First-principles data

| Crystal | Symmetry | System | Functional | Remark | Result |
|---|---|---|---|---|---|
| ordered ZnGa0.5Al0.5 | C2/m | at 4 GPa | r2SCAN | - | mean density of states in a window of roughly ±0.2 eV centred on EF 0.277 states/eV per atom; mean Fermi speed 14.42 10⁵ m/s |
| ordered Hf0.75Ti0.25C | I4/mmm | - | r²SCAN+SOC | - | mean density of states in a window of roughly ±0.2 eV centred on EF 0.123 states/eV per atom |
| MnInNO | Pmc21 | - | LDA | not the ground state | mean density of states in a window of roughly ±0.2 eV centred on EF 0.177 states/eV per atom; spin polarization near the Fermi level 59.29 %; maximum spin magnetic moment on a single atom 4.172 μB |
| LaIrPt intermetallic | P-6m2 | on the lattice of LaIrNi | r2SCAN | - | mean density of states in a window of roughly ±0.2 eV centred on EF 0.403 states/eV per atom; mean Fermi speed 2.616 10⁵ m/s; orientationally averaged unscreened plasma frequency 2.034 eV; intraband plasma frequency ωp (E ∥ ab) 1.990 eV; free-carrier plasma energy in the c direction 2.118 eV; direction-averaged ρλ 44.86 10⁻¹⁶ Ω m² |
| CsCl-type cobalt monosilicide | - | - | PBEsol+SOC | - | mean density of states in a window of roughly ±0.2 eV centred on EF 0.901 states/eV per atom; maximum spin magnetic moment on a single atom 0.476 μB; largest absolute orbital contribution to an atom's magnetic moment 0.012 μB |
| Zr3MnO (zirconium manganese oxide) | Pm-3m | -3% uniaxial strain along [110], other dimensions held | r2SCAN | - | mean density of states in a window of roughly ±0.2 eV centred on EF 0.703 states/eV per atom; spin polarization near the Fermi level -29.99 %; maximum spin magnetic moment on a single atom 4.038 μB; strain energy per atom 10.96 meV per atom; tension-positive uniaxial stress -6.773 GPa |
| TiVGe (titanium vanadium germanide) | P4/nmm | - | HSE06 | - | mean density of states in a window of roughly ±0.2 eV centred on EF 0.403 states/eV per atom |
| VCrIr3Mn3 | P-6m2 | - | HSE06 | - | mean density of states in a window of roughly ±0.2 eV centred on EF 0.957 states/eV per atom |
| WTiRh6 | P-6m2 | - | PBEsol | - | mean density of states in a window of roughly ±0.2 eV centred on EF 0.672 states/eV per atom; arithmetic mean of the Voigt and Reuss shear moduli 152.1 GPa; Hill Young's modulus EH 388.7 GPa; elastic stiffness coefficient c11 508.6 GPa; elastic stiffness coefficient c12 181.6 GPa; elastic stiffness coefficient c13 171.3 GPa |
| AgZn4Al2 | C2/m | on the lattice of MgZn4Al2 | LDA | doubtful | mean density of states in a window of roughly ±0.2 eV centred on EF 0.340 states/eV per atom |
| TiMoN2 (titanium molybdenum nitride) | I41/amd | - | MS1 | - | mean density of states in a window of roughly ±0.2 eV centred on EF 0.572 states/eV per atom |
| Ti4Co3Cu intermetallic | Pmmm | - | MVS | - | mean density of states in a window of roughly ±0.2 eV centred on EF 0.671 states/eV per atom; spin polarization near the Fermi level 56.50 %; maximum spin magnetic moment on a single atom 1.407 μB |
| NbW2Au3 | P4/mmm | on the lattice of NbW2Ir3 | PBEsol+SOC | - | mean density of states in a window of roughly ±0.2 eV centred on EF 0.933 states/eV per atom |
| Cu2Al3 intermetallic | P-3m1 | +2.4% shear strain between [11-20] and [0001] | LDA | - | mean density of states in a window of roughly ±0.2 eV centred on EF 0.247 states/eV per atom; strain energy per atom 1.513 meV per atom; τ 1.352 GPa |
| ZnPd5As (zinc palladium arsenide) | P4/mmm | on the lattice of MgPd5As | HSE06 | - | mean density of states in a window of roughly ±0.2 eV centred on EF 0.242 states/eV per atom |
| MnCu8 intermetallic | I4/mmm | on the lattice of MnPt8 | r2SCAN | - | mean density of states in a window of roughly ±0.2 eV centred on EF 0.373 states/eV per atom; spin polarization near the Fermi level -10.68 %; maximum spin magnetic moment on a single atom 4.436 μB |
| Nb3Ru intermetallic | Fm-3m | at 10 GPa | HISS | - | mean density of states in a window of roughly ±0.2 eV centred on EF 0.450 states/eV per atom; mean Fermi speed 6.436 10⁵ m/s |
| Zr2InAs | R3m | - | PBEsol | - | mean density of states in a window of roughly ±0.2 eV centred on EF 0.521 states/eV per atom; mean Fermi speed 3.706 10⁵ m/s |
| Nb2Ti2CN2 | Imm2 | on the lattice of Nb2Mo2CN2 | HSE06 | - | mean density of states in a window of roughly ±0.2 eV centred on EF 0.340 states/eV per atom |
| CaLaPt2Zn2 intermetallic | P-3m1 | on the lattice of SrLaPt2Zn2 | PBEsol | doubtful | mean density of states in a window of roughly ±0.2 eV centred on EF 0.604 states/eV per atom |
| VRuNiAu intermetallic | Pmmm | - | r2SCAN | doubtful | mean density of states in a window of roughly ±0.2 eV centred on EF 0.820 states/eV per atom; mean Fermi speed 2.727 10⁵ m/s; spin polarization near the Fermi level 79.30 %; maximum spin magnetic moment on a single atom 1.349 μB |
| Sc2N | I41/amd | - | r2SCAN | - | mean density of states in a window of roughly ±0.2 eV centred on EF 0.935 states/eV per atom; orientationally averaged unscreened plasma frequency 2.459 eV; intraband plasma frequency ωp (E ∥ ab) 2.240 eV; free-carrier plasma energy in the c direction 2.848 eV; direction-averaged ρλ 18.68 10⁻¹⁶ Ω m²; ab-plane ρ × λ 19.79 10⁻¹⁶ Ω m² |
| SrCaZnGa intermetallic | Amm2 | - | LDA | - | mean density of states in a window of roughly ±0.2 eV centred on EF 0.701 states/eV per atom; mean Fermi speed 3.685 10⁵ m/s |
| AuNi7 intermetallic | Fm-3m | - | r2SCAN | - | mean density of states in a window of roughly ±0.2 eV centred on EF 1.158 states/eV per atom; spin polarization near the Fermi level -76.98 %; maximum spin magnetic moment on a single atom 0.854 μB |
| NiAs-type SnCu | - | +2.4% biaxial strain in the (10-10) plane, other dimensions held | r2SCAN | - | mean density of states in a window of roughly ±0.2 eV centred on EF 0.332 states/eV per atom; mean Fermi speed 11.71 10⁵ m/s; strain energy per atom 12.52 meV per atom; average in-plane stress (σxx + σyy)/2 (tensile > 0) 4.264 GPa |
| MgYPdRh intermetallic | F-43m | - | r2SCAN | - | mean density of states in a window of roughly ±0.2 eV centred on EF 0.456 states/eV per atom; mean Fermi speed 4.789 10⁵ m/s; orientationally averaged unscreened plasma frequency 4.610 eV; direction-averaged ρλ 12.71 10⁻¹⁶ Ω m² |
| Zr2Mo3Ir intermetallic | R-3m | +3% shear strain between [11-20] and [1-100] | r²SCAN-L | - | mean density of states in a window of roughly ±0.2 eV centred on EF 0.773 states/eV per atom |
| NbTiC | P4/nmm | - | rSCAN | - | mean density of states in a window of roughly ±0.2 eV centred on EF 0.620 states/eV per atom |
| Mg2Rh intermetallic | C2/c | - | PBEsol | - | mean density of states in a window of roughly ±0.2 eV centred on EF 0.452 states/eV per atom; arithmetic mean of the Voigt and Reuss shear moduli 25.85 GPa; Hill Young's modulus EH 70.66 GPa; orientationally averaged unscreened plasma frequency 4.566 eV; direction-averaged ρλ 13.39 10⁻¹⁶ Ω m²; Poisson's ratio νH in the Hill approximation 0.367 |
| MgPd3Ag2 intermetallic | P-3m1 | - | WC | - | mean density of states in a window of roughly ±0.2 eV centred on EF 0.214 states/eV per atom |
| Ti2S (titanium sulfide) | P63/mmc | on the lattice of Ti2Se | r2SCAN | - | mean density of states in a window of roughly ±0.2 eV centred on EF 0.772 states/eV per atom |
| La2ZrScGe2 | Immm | at 4 GPa | HSE06 | - | mean density of states in a window of roughly ±0.2 eV centred on EF 0.920 states/eV per atom |